DFT results

Al6PAs5 (Cm), neutral Al_As center (site 2 of 3), 36 atoms/cell
functional: LDA
remark: doubtful
total spin moment per cell: 0.332 Bohr magnetons
largest single-site spin moment (m_max): 0.031 Bohr magnetons

Ti2Zr2MoC5 (R3m)
functional: HSE06
electronic DOS in a window of about ±0.4 eV centered on the Fermi energy: 0.179 states/eV per atom

CaZnAl (Imm2)
functional: SevenNet-l3i5 (machine-learned potential)
atomic volume: 22 Å³/atom

Mg2BeCd3Te6 (P3m1)
functional: PET-OMat-S (machine-learned potential)
arithmetic mean of the Voigt and Reuss shear moduli: 13.32 GPa
modulus of elasticity (Hill average): 35.63 GPa
second-order elastic constant C11: 54.42 GPa
second-order elastic constant C12: 27.44 GPa
second-order elastic constant C13: 24.60 GPa
second-order elastic constant C33: 67.77 GPa

Sr2MgPd4Si3 (P-4m2), Pb_Si center (4-fold site), site fraction 1/12
functional: HSE06
substitution energy E_sub: 0.0 eV

Hf3ZrS2Se6 (Pm)
functional: PET-MAD-S 1.6+D3(BJ) (machine-learned potential)
remark: without LO-TO splitting
highest optical phonon frequency at Γ: 305 cm-1

h-tungstia (P6/mmm), Cu_W center, x_Cu = 16.7%
functional: BEEF-vdW
remark: doubtful: a missing or small moment may come from starting with too little spin, or none
calculated ε(lowest unoccupied) − ε(highest occupied): 0.000 eV

Hf2Ta2CN3 (P-3m1)
functional: PBEsol
E_form: -1.4 eV per atom

Nb3Pd2 (I4/mmm), neutral Pd vacancy, 25-atom cell, Pd-rich
functional: PBEsol
energy of formation: 3.0 eV

TiTa2Mo (Immm), W_Ta center, site fraction 1/18
functional: r2SCAN
lattice parameter a: 3.244 angstrom
lattice parameter b: 4.604 angstrom
c-axis lattice parameter: 9.121 angstrom
avg. dopant–NN distance (14 neighbors): 2.980 angstrom
atomic volume change ΔΩ/Ω_0: -0.461 %

SnGe4Si (Cm)
functional: r²SCANh
calculated maximum gap around the Fermi energy: 0.767 eV
calculated ε(lowest unoccupied) − ε(highest occupied): 0.767 eV

Ag2CuSbSe4 (I-42m)
functional: r2SCAN
electronic DOS in a window of about ±0.2 eV centered on the Fermi energy: 0.175 states/eV per atom

Nb3Se2 (I4/mmm), 2D sheet, 2-layer
functional: rVV10
work function Φ: 4.1 eV

SrAu3Sn3 (Pmmn)
functional: HSEsol
calculated energy gap: 0.0 eV

LiYCu2P2 (P-3m1), (10-10) face, film 13.6 angstroms in thickness
functional: HSE06
remark: doubtful: it includes the strain energy of another functional's geometry
E_surf: 1.5 J/m²

Ga4SnSb2Se (I-42m)
functional: HSE06
calculated maximum gap around the Fermi energy: 0.566 eV
calculated ε(lowest unoccupied) − ε(highest occupied): 0.566 eV

wurtzite magnesium telluride, Hf_Mg center, site fraction 1/18
functional: WC
remark: doubtful: it includes the strain energy of another functional's geometry
substitution energy E_sub: 3.3 eV

Ir2Co3 (I4/mmm), (110) face, film 3.7 angstroms in thickness
functional: PBEsol
mean distance to the closest neighbouring atom: 2.355 angstrom
distance between the top and bottom atomic planes of the slab: 1.724 angstrom
shortest interatomic distance: 2.293 angstrom

RaAg2SnSe4 (I222), (010) face, film 11.3 angstroms in thickness
functional: HISS
calculated energy gap: 2.3 eV

Sc2SbAsO8 (P-1)
functional: r2SCAN
mass per unit volume: 5.150 g/cc
mean distance to the closest neighbouring atom: 1.901 angstrom
lattice parameter a: 4.660 angstrom
lattice parameter b: 5.492 angstrom
c-axis lattice parameter: 5.583 angstrom
avg. distance from Sb to its 6 NNs: 1.986 angstrom

PbMn2I6 (C2/m)
functional: SevenNet-l3i5+D3(BJ) (machine-learned potential)
remark: without LO-TO splitting
highest optical phonon frequency at Γ: 167 cm-1

6R-TaSe2 (R3m), As substituting for Se (site 1 of 4), 1 in 16
functional: r²SCAN+D3(BJ)
substitution energy E_sub: 1.1 eV

HfNi2Si2 (I4/mmm), Cd_Hf center, site fraction 1/5
functional: HSE06
remark: doubtful: it includes the strain energy of another functional's geometry
substitution energy E_sub: 3.6 eV

In3GaO6 (R-3), Mg_Ga center (site 1 of 2), site fraction 1/4
functional: DD-RSH-CAM
calculated ε(lowest unoccupied) − ε(highest occupied): 0.000 eV
total spin moment per cell: 1 Bohr magnetons
largest single-site spin moment (m_max): 0.075 Bohr magnetons